Computed values

| compound | space group | theory | nearest Br–Zn separation [Å] |
|---|---|---|---|
| zinc bromide | I41/acd | rev-vdW-DF2 | 2.433 |